| crystal | case | theory | remark | quadrupole coupling C_Q of ¹⁷O [MHz] |
|---|---|---|---|---|
| a-InGaZnO4 | O atom (bonded to 2 In and 1 Zn; 2.97 Å from the defect) at interstitial H (charge +1; as a hydroxyl; nearest metals Zn at 2.3 Å, In at 2.5 Å, In at 2.6 Å, Ga at 2.8 Å and Zn at 3.0 Å) | LAK on r2SCAN geometries | such values missed their lab check; a learned potential made the glass | 5.20 |